Within MACE-MPA-0 (machine-learned potential), monoclinic AlIn2Sr2 [#12] is found to have a compression modulus of 31 GPa.

Within r2SCAN, cubic MgSc3O [#221] is found to have a compression modulus of 90 GPa.

monoclinic BiAuCaSe3 [#11] was studied in PET-OMAD-S (machine-learned potential), where its compression modulus equals 45 GPa.

Within PBEsol, rhombohedral GaCu2NiSc4 [#166] is found to have a compression modulus of 100 GPa.

Yb3AgHg2Ge3 [Amm2] was studied in MACE-MPA-0 (machine-learned potential), where its compression modulus equals 58 GPa.

monoclinic Ti2Al2GeO9 [#12] was studied in SevenNet-l3i5 (machine-learned potential), where its compression modulus equals 119 GPa.

Within PET-OMAD-S (machine-learned potential), monoclinic Sc5GeSe5 [#12] is found to have a compression modulus of 66 GPa.

orthorhombic VTi4Zr2N7 [#44] was studied in MACE-MPA-0 (machine-learned potential), where its compression modulus equals 246 GPa.

Within PBEsol, trigonal ZnCo2ScGe2 [#164] is found to have a compression modulus of 133 GPa.

orthorhombic PtRh2V [#40] was studied in PET-OMat-S (machine-learned potential), where its compression modulus equals 241 GPa.

rhombohedral CoMgLiNaF6 [#146] was studied in PBEsol, where its compression modulus equals 75 GPa.

Within PBEsol, trigonal LiCsTeCl6 [#149] is found to have a compression modulus of 14 GPa.

Within MACE-MPA-0 (machine-learned potential), BaAg4Zn [P-6m2] is found to have a compression modulus of 48 GPa.

Within r2SCAN, Zr3Rh2PdAl3 [P-62m] is found to have a compression modulus of 155 GPa.

Within PBEsol, orthorhombic MnLi2Br2Cl2 [#25] is found to have a compression modulus of 24 GPa.

Within PET-OMat-S (machine-learned potential), V2Se3 [P21/m] is found to have a compression modulus of 37 GPa.

Within PET-MAD-S 1.6 (machine-learned potential), monoclinic W2Ca2N5 [#12] is found to have a compression modulus of 129 GPa.

Within PET-OMat-S (machine-learned potential), L12 Pd3Yb is found to have a compression modulus of 131 GPa.

triclinic GaAl3La4O12 [#2] was studied in MACE-MPA-0 (machine-learned potential) (remark: doubtful: the cell is unstable against strain in DFT), where its compression modulus equals 186 GPa.

Within Stillinger-Weber (force field), monoclinic Zn3Hg2SeS2Te2 [#8] is found to have a compression modulus of 71 GPa.

Within MACE-MPA-0 (machine-learned potential), tetragonal Bi4Sc5Se [#139] is found to have a compression modulus of 60 GPa.

monoclinic MnCr3O8 [#8] was studied in PBEsol, where its compression modulus equals 189 GPa.

cubic BNbO4 [#216] was studied in SevenNet-l3i5 (machine-learned potential), where its compression modulus equals 127 GPa.

Within r2SCAN, Rb3K2CuAs2 [R-3m] is found to have a compression modulus of 19 GPa.